First-principles data

Compound, Symmetry, Method, Smallest principal value of the phonon-limited resistivity tensor at 300 K [uOhm cm], Ratio of the largest to the smallest principal resistivity, "Resistivity due to phonon scattering at 77 K, calculated with Ziman's formula [uOhm cm]", "Relative temperature coefficient of the electron-phonon resistivity, d(ln ρ)/dT, at 300 K [% per K]", Drude scattering time τ at 300 K [fs], PBEsol plasma energy [eV]
V3MnFe2C, "Fd-3m, cubic", PBEsol, 163.48, 1.00, 19.30, 0.387, 7.1, 2.05